Computed values

Within HSEsol, BaNiSe3 [P6_3/mmc, #194] is found to have a computed electronic band gap of 0.00 eV. ordered Sn0.5Ge0.5As [I-42d, #122] was studied in DFT-HSE06, where its DOS within ~0.2 eV of E_F equals 0.104 states/eV per atom. Within DFT-HSE06, NaBeN [P6_3/mmc, #194] is found to have a computed electronic band gap of 2.32 eV. KBiF4 [P4/mmm] was studied in SevenNet-l3i5 (machine-learned potential), where its G_VRH equals 26.12 GPa, its E_Hill equals 67.33 GPa, its C11 equals 114.3 GPa, its C12 equals 40.61 GPa, its C13 equals 25.16 GPa and its C33 equals 79.41 GPa. KRbTe [F-43m] was studied in WC, where its volume equals 47.6 Å3/atom. MgCdPt2O6 [R3, #146] was studied in MACE-MPA-0+D3(BJ) (machine-learned potential) (remark: without LO-TO splitting), where its highest-frequency Γ mode without LO–TO splitting equals 585 1/cm. Within DFT-r2SCAN, YScNb2O8 [P2] is found to have a computed electronic band gap of 4.05 eV. ScNbP2 [R-3m, #166] (constrained to the ScZrP2 lattice) was studied in MACE-MPA-0 (machine-learned potential), where its lowest optical phonon frequency at Γ (imaginary shown as negative) equals 92.15 1/cm. NbRhIr2 [P4/mmm, #123] was studied in DFT (LDA), where its DOS within ~0.2 eV of E_F equals 0.415 states/eV per atom, its average Fermi velocity equals 6.236 10⁵ m/s, its G_VRH equals 209.6 GPa, its E_Hill equals 521.6 GPa, its C11 equals 556.5 GPa and its C12 equals 223.3 GPa. Ag2SnPbBr6 [Cm, #8] (+2% (001) biaxial strain) was studied in DFT (LDA), where its computed electronic band gap equals 1.94 eV. Within MACE-MPA-0 (machine-learned potential), Pb5SSe2Te2 [R3m, #160] (remark: without LO-TO splitting) is found to have a highest-frequency Γ mode without LO–TO splitting of 211 1/cm. ZrMoPt4 [Pmmm, #47] was studied in optB86b-vdW, where its computed electronic band gap equals 0.00 eV. Within DFT-r2SCAN, Y3HfO [Pm-3m] is found to have a formation energy of -1.12 eV atom⁻¹. Within HISS, Li2AgZn [P4/mmm, #123] (at a pressure of 6 GPa) (remark: without LO-TO splitting) is found to have a highest-frequency Γ mode without LO–TO splitting of 434 1/cm. Bi4Te4I3Cl [Cm, #8] was studied in PET-OMat-S+D3(BJ) (machine-learned potential), where its G_VRH equals 11.35 GPa, its E_Hill equals 28.84 GPa and its Voigt-Reuss-Hill Poisson ratio ν_VRH equals 0.271. Within SevenNet-0 (machine-learned potential), CuGaAl [F-43m] is found to have a G_VRH of 20.70 GPa, an E_Hill of 57.76 GPa, a C11 of 111.6 GPa, a C12 of 82.11 GPa, a C44 of 26.00 GPa and a Voigt-Reuss-Hill Poisson ratio ν_VRH of 0.395. Within WC, ordered Sc0.5Al0.5N [P3m1, #156] (+1% (11-20) biaxial strain) is found to have a computed direct band gap of 3.047 eV. Within AM05, infinite-layer SrCuO2 [P4/mmm, #123] (remark: doubtful) is found to have a c-axis Drude plasma frequency of 0.400 eV. BaSr3Co2Pd2N2 [Fmmm, #69] (-0.5% (010) biaxial strain) was studied in PET-MAD-S 1.6 (machine-learned potential), where its volume equals 20.6 Å3/atom. Cs4AuCuAs2 [C2/m, #12] (uniaxially strained by +1.5% along [100]) was studied in DFT-r2SCAN, where its lowest optical phonon frequency at Γ (imaginary shown as negative) equals 34.32 1/cm. Within DFT-PBEsol, GaIn4As3N2 [Imm2] is found to have a volume of 21.1 Å3/atom. Within DFT-r2SCAN, BaMgBiF [P4/nmm, #129] is found to have a static k value of 15.4. Within DFT-HSE06, epsilon-Fe is found to have a lowest optical phonon frequency at Γ (imaginary shown as negative) of 252.9 1/cm. Within r2SCAN+D3(BJ), TaWS3Te [P3m1, #156] (uniaxially strained by +1% along [1-100]) is found to have an avg. transverse strain ε_T of -0.186 %. BiAsO4 [I41/a] was studied in SevenNet-l3i5 (machine-learned potential) (remark: without LO-TO splitting), where its highest-frequency Γ mode without LO–TO splitting equals 749 1/cm. ordered ZnSe0.5Te0.5 [R-3m, #166] (constrained to the Sn2SeTe lattice) was studied in DFT-r2SCAN, where its mean NN distance equals 2.796 Å and its average nearest-neighbor distance at the 6-coordinate Zn site equals 3.139 Å. Ba2Ca2As2O [I4/mmm, #139] was studied in PET-OMAD-S (machine-learned potential), where its K_0 equals 46 GPa. chalcopyrite LiInSe2 was studied in r2SCAN+D3(BJ)-ATM, where its formation energy equals -1.05 eV atom⁻¹. Y3Sc2AlN6 [P4/mmm, #123] was studied in DFT-HSE06, where its computed direct band gap equals 1.027 eV. Within DFT-PBEsol, Zn2PbSnS4 [P2/m, #10] is found to have a K_0 of 76 GPa. Mo3In [P4/mmm, #123] (constrained to the Ta3In lattice) was studied in vdW-DF3-opt1, where its DOS within ~0.2 eV of E_F equals 0.726 states/eV per atom and its average Fermi velocity equals 3.015 10⁵ m/s. Within DFT-HSE06, Zn4SeS2Te [Cm, #8] (uniaxially strained by +1.2% along [100]) is found to have a volume of 23.0 Å3/atom.